Within GGA-PBEsol, Ag1 Cs1 O1 [I4/mmm, no. 139] (at a pressure of 6 GPa) is found to have a relative volume change of -16.32 %.
I1 P2 S4 Sc1 [P4/mmm, no. 123] (at a pressure of 4.5 GPa) was studied in r²SCAN, where its relative volume change equals -7.161 %.
Within GGA-PBE, C3 Nb1 Ta2 [P$\bar{3}$m1, no. 164] (at a pressure of 3 GPa) is found to have a relative volume change of -0.928 %.
Within GGA-PBEsol, SrSiSb [R3] (at 0.5 GPa) is found to have a relative volume change of -1.163 %.
TlInSSe [P4/mmm] (at 0.5 GPa) was studied in GGA-PBE, where its relative volume change equals -0.931 %.
Within r²SCAN, Al2 La1 Lu1 O6 [P4/mmm, no. 123] (at a pressure of 7.5 GPa) is found to have a relative volume change of -3.134 %.
O4 Si1 Sn1 [R$\bar{3}$m, no. 166] (at a pressure of 4 GPa) was studied in r²SCAN, where its relative volume change equals -3.183 %.
SnWSeTe3 [P3m1] (at 2 GPa) was studied in rev-vdW-DF2, where its relative volume change equals -4.986 %.
C4 Ge1 Sn5 [R3m, no. 160] (at a pressure of 5 GPa) was studied in GGA-PBEsol, where its relative volume change equals -5.430 %.
Within rev-vdW-DF2, ScGe2SbTe5 [P3m1] (at 4 GPa) is found to have a relative volume change of -7.363 %.
Within GGA-PBEsol, Zr2PbO3 [P-6m2] (at 6 GPa) is found to have a relative volume change of -5.841 %.
Fe1 Ni1 Pt2 [P4/mmm, no. 123] (at a pressure of 4.5 GPa) was studied in GGA-PBE, where its relative volume change equals -2.002 %.
O6 Re1 W1 [P4/mmm, no. 123] (at a pressure of 3 GPa) was studied in GGA-PBE, where its relative volume change equals -1.231 %.
2H-NbS2 [P63/mmc] (at 4 GPa) was studied in PBE+D3(BJ), where its relative volume change equals -6.180 %.
Within GGA-PBE, As1 I1 Ni1 Pt1 [P3m1, no. 156] (at a pressure of 6 GPa) is found to have a relative volume change of -6.692 %.
Within GGA-PBE, LaYGa2O6 [P4/mmm] (at 6 GPa) is found to have a relative volume change of -3.079 %.
Li2 Nb1 O6 Ta1 [P4/m, no. 83] (at a pressure of 10 GPa) was studied in GGA-PBE, where its relative volume change equals -5.803 %.
Au2 Ge1 In1 Ni2 Pd2 [P3m1, no. 156] (at a pressure of 3 GPa) was studied in GGA-PBEsol, where its relative volume change equals -1.907 %.
Within GGA-PBE, HfZr3S8 [P-42m] (at 3 GPa) is found to have a relative volume change of -2.826 %.
As2 Ga5 P1 Sb2 [R3m, no. 160] (at a pressure of 1.5 GPa) was studied in GGA-PBE, where its relative volume change equals -2.542 %.
hexagonal close-packed Rh (at a pressure of 1.5 GPa) was studied in r²SCAN, where its relative volume change equals -0.529 %.
MgAl2ZrO6 [R32] (at 3 GPa) was studied in GGA-PBE, where its relative volume change equals -1.552 %.
Within GGA-PBE, Ga1 In1 Sb2 [P3m1, no. 156] (at a pressure of 2 GPa) is found to have a relative volume change of -4.457 %.
Al1 Cu1 [Pm$\bar{3}$m, no. 221] (at a pressure of 2 GPa) was studied in GGA-PBE (remark: doubtful), where its relative volume change equals -1.100 %.